DFT results

r²SCAN gives the La-Cu-In compound La3Cu2In9 in Immm, orthorhombic a Re(ε) at 633 nm of -3.4 and an imaginary dielectric function ε2(633 nm) of 23.
r²SCAN predicts that the Co-Pt-Zn compound Co2Pt3Zn in P4/mmm, tetragonal has a Bader volume averaged over Co sites of 10.0 Å3, a Bader volume averaged over Pt sites of 17.2 Å3 and a Bader volume averaged over Zn sites of 10.1 Å3.
r²SCAN predicts that the Ti-Ta-Mo compound TiTaMo in C2/m, monoclinic has an imaginary part of the interband dielectric function at 0.5 eV of 115, an imaginary part of the interband dielectric function at 0.75 eV of 78, an imaginary part of the interband dielectric function at 1 eV of 51, an imaginary part of the interband dielectric function at 1.25 eV of 37, an imaginary part of the interband dielectric function at 1.5 eV of 29 and an imaginary part of the interband dielectric function at 2 eV of 23.
r²SCAN predicts that the La-Au-Ga compound La2AuGa in P2_1/m, monoclinic has a density of states at the Fermi energy of 0.74 per eV per atom.
r²SCAN predicts that zirconium cobalt arsenide (Zr2CoAs) in P2_1/m, monoclinic has a modulus of rigidity (G) of 80.6 GPa, a modulus of elasticity of 202 GPa, a ν of 0.25, a density of 7.41 g/cm^3, a K of 136 GPa and a universal anisotropy of 0.30.
r²SCAN gives calcium platinum silicide (Ca2PtSi3) in P6/mmm, hexagonal an imaginary part of the interband dielectric function at 0.5 eV of 28, an imaginary part of the interband dielectric function at 0.75 eV of 32, an imaginary part of the interband dielectric function at 1 eV of 13, an imaginary part of the interband dielectric function at 1.25 eV of 11, an imaginary part of the interband dielectric function at 1.5 eV of 8.0 and an imaginary part of the interband dielectric function at 2 eV of 9.3.
r²SCAN gives gallium aluminum nitride (GaAlN2) in Pmc2_1, orthorhombic a gallium electric field gradient (Vzz) of 1.03 ×10²¹ V/m², an electric field gradient asymmetry η at the gallium nucleus of 0.77, a size of the Ga NMR quadrupolar coupling CQ of 4.28 MHz, a highest ν_NQR(Ga) of 2.34 MHz, an aluminum electric field gradient (Vzz) of 0.33 ×10²¹ V/m² and an electric field gradient asymmetry η at the aluminum nucleus of 0.65.
r²SCAN + SOC predicts that C16H14O4 in P-1 has a hole-band spin splitting of 0.00 meV, a spin-splitting parameter α of the valence band of 0.00 eV Å, a magnitude of the conduction-band spin splitting of 0.00 meV and a spin-splitting coefficient αCB of 0.00 eV Å.
r²SCAN predicts that Mn2Fe2Co2GaAl in P-4m2, tetragonal has a first-neighbor distance r(Co–Ga) of 2.50 Å, a first-neighbor distance r(Fe–Al) of 2.50 Å, a first-neighbor distance r(Mn–Co) of 2.50 Å and a first-neighbor distance r(Mn–Fe) of 2.50 Å.
r²SCAN predicts that niobium vanadium tin carbide (Nb2V4Sn3C3) in C2/c, monoclinic has a magnetization M of 0.00 Bohr magnetons per atom.
r²SCAN gives the V-W-Mo compound V2W6Mo in P-3m1, trigonal an average interband ε₂ between 800 and 2500 nm of 36.
r²SCAN+rVV10 gives C7H4O6Ru in P21/c a computed minimum vertical gap between the valence and conduction bands of 3.38 eV.
r²SCAN predicts that thallium titanium tungsten oxide (Tl2TiW3O12) in C2, monoclinic has an electron effective mass me* along the b direction of 2.4 m_e, a conduction-band effective mass at 20° from the normal to the (001) plane of 3.0 m_e and an effective electron mass at 20° to the a direction of 15 m_e.
r²SCAN gives hafnium titanium oxide (HfTi3O8) in P-1, triclinic a stiffness matrix element C24 of 54.1 GPa, a stiffness matrix element C25 of 20.8 GPa, a stiffness matrix element C26 of -32.7 GPa, a stiffness matrix element C34 of 12.0 GPa, a stiffness matrix element C35 of -16.1 GPa and a stiffness matrix element C36 of 19.0 GPa.
r²SCAN+rVV10 shifted to the HSE06 gap predicts that C22H24N6O12Zn2 in P-1, triclinic has an index of refraction at 589 nm along a principal axis tilted 24° from a of 1.53, an index of refraction at 589 nm almost perpendicular to the ab-plane of 1.84 and a n (λ = 589 nm, E at 42° to b) of 1.87.
r²SCAN+rVV10 gives potassium gallium antimonide (KGaSb4) in Pnma, orthorhombic a stiffness matrix element C44 of 19.6 GPa, a stiffness matrix element C55 of 16.9 GPa and a stiffness matrix element C66 of 21.0 GPa.